Computed values

r²SCAN+rVV10 predicts that the reaction C5H5* → C5H4* + H* (ligand's decomposition on a metal; following CpH → C5H5* + H) on bare Ta(110) (1.23 nm² cell) (remark: not checked against measurements) has an E_rxn of -0.62 eV and a ΔE_r to the product at the lowest-energy site found of -0.91 eV.
DD-r²SCAN predicts that Sr on Al's site in wurtzite AlN (P63mc) (net spin 3 μB at charge +2 and 2 μB at charge +1, in a metastable form at charge +1) (remark: the spin is unsure; such values missed their lab check) has a classical (Franck-Condon) emission energy for radiative electron capture at charge +2 of 5.03 eV and a vertical optical ionization energy, hole to the valence band, initial charge state +2 of 1.62 eV.
r²SCAN with semicore states gives a Ga atom (bonded to 4 O at 1.81 to 1.87 Å) (the higher in coupling of 2 such) in amorphous mixed oxide of indium, gallium and zinc in the atomic proportions 2:3:1 (quenched sample no. 4, free of defects) (remark: such values missed their lab check; a learned potential made the glass) a nuclear quadrupole coupling constant C_Q of ⁷¹Ga of 20.9 MHz.
ωB97X-D3(BJ) predicts that the TS of the protolysis SiClF₂CH₃(g) + HF(g) → SiClF₃(g) + CH₄(g) (S = 0 pathway) has a length of the breaking Si–C bond of 2.05 Å, a Mayer bond order of the breaking Si–C bond of 0.75, a length of the breaking H–F bond of 1.21 Å, a Mayer bond order of the breaking H–F bond of 0.36, a Si-F distance (forming bond) of 1.87 Å and a Mayer bond order of the incipient Si···F bond of 0.63.
HSE06//r²SCAN+rVV10 predicts that a rearranged form of amorphous Si3N4 with NH2 and NH, after replacing 0.9 NH2 per nm² by Br (1.16 nm² cell) (remark: one patch of a glass that a learned potential made; the starting surface has a lower form) has a change in vacuum level on surface modification, aligned to the potential in the slab interior of 0.24 eV.
r²SCAN+rVV10 gives the removal of one surface atom as AlF3(g) on fluorine-modified α-Al₂O₃(0001) (7.3 O/nm² of the bare surface replaced, each by 2 F) (in-plane supercell area: 1.37 nm2) (remark: not checked against measurements; a rebuilt layer, which a real surface needn't reach; an upper bound) an energy of removal at the most favourable site found, using surface ligands where any are needed of 3.04 eV.
rev-vdW-DF2 gives an ordered monolayer of the carboxylic acid C5H10O2 (R-COOH → RCOO* + H*, R = butyl, H* on a surface anion) on pristine MgO(100) (surface density 4.55 molecules per nm², 2 in each cell) (remark: not checked against measurements) a reaction energy per molecule relative to the uncoated surface and gas-phase molecules (negative = favorable) of -1.72 eV and a ΔE_rxn per unit area (vs uncoated surface + gas, negative if exothermic) of -7.8 eV/nm².
r2SCAN meta-GGA gives an O atom (bonded to 3 Ga; to 2 Ga without the defect; 2.83 Å from the defect) at an O vacancy with one H 3.6 Å away (charge -1; as H on metal; the missing O was bonded to 1 Ga and 3 Zn; the metals nearest to the vacant site are Zn at 1.2 Å, Ga at 1.6 Å, Zn at 2.4 Å, Ga at 3.0 Å and Ga at 3.5 Å) in amorphous In-Ga-Zn oxide (In:Ga:Zn = 1:3:2) (remark: not checked against measurements; a learned potential made the glass; metals trap two of the electrons, and in HSE06 such forms are almost never as stable as charge +1; without the cell's charged background, about 0.2 eV higher per unit of positive charge; with the core hole its sign may differ) an O 1s XPS binding energy shift (initial-state approximation) referenced to the mean of all O sites in the defect-free film of -0.47 eV and an O 1s binding energy shift in the initial-state approximation, relative to the same atom without the defect of 0.25 eV.
HSE06 on r²SCAN geometries gives an In atom (bonded to 5 O; 3.38 Å from the defect) at an O vacancy holding two H (charge 0; as two H on metals; the missing O was bonded to 4 Zn; nearest metals Zn at 1.9 Å, Zn at 1.9 Å, Zn at 2.3 Å, Zn at 2.4 Å and Zn at 3.1 Å) in non-crystalline In-Zn oxide of metal composition In:Zn = 1:5 (remark: such values missed their lab check, which had only other elements; a learned potential made the glass) a ¹¹⁵In nuclear quadrupole coupling constant (C_Q) of -163 MHz.
r²SCAN-D4//ωB97X-D3(BJ) predicts that the insertion reaction CoCl₂ + SiF₂ → Co(SiClF₂)Cl in the gas phase (remark: the same calculation in ωB97M-V missed its lab check on activation energies) has an enthalpy of TS 2 of 2 at 298 K relative to the separated reactants, quartet surface of -106.8 kJ/mol.
harmonic transition-state theory on r²SCAN+rVV10//rev-vdW-DF2 predicts that the reaction RhCl(CO)2* → Rh(CO)2* + Cl* on Si-terminated MnP-type RhSi(011) (axes b < a < c) precovered with 7.6 Cl per nm² (periodic surface cell of 1.58 square nanometres) (remark: the same calculation in rev-vdW-DF2 missed its lab check on clean surfaces' barriers; the layer rearranges into a higher form than its reference, and a lower one may exist; any barrier to entering the layer is left out; may be too fast, as any rise to the separated fragments isn't counted) has a log10 of the reactive sticking coefficient at 300 °C, neglecting site blocking by the layer of 0.0.
r²SCAN+rVV10 predicts that the reaction O-H* + O-Mg(EtCp)* → (O)2Mg* + EtCpH (later ligand exchange; following O-H* + Mg(EtCp)2 → O-Mg(EtCp)* + EtCpH; the grafted Mg is bonded to one O and one OH of the surface) on amorphous SiO2 with 4.1 OH per nm² (1.45 nm² cell) (remark: one patch of a glass that a learned potential made) has a saddle-point distance R(H···C) of the bond formed in the reaction of 1.37 Å, a TS bond length of the scissile O-H bond of 1.28 Å, a Mg-C distance at the transition state (a bond that the reaction breaks, shortest of 5) of 2.29 Å, a Mg-C distance at the transition state (a bond that the reaction breaks, longest of 5) of 2.66 Å and a lower bound on the imaginary frequency of the transition state of 1074 cm⁻¹.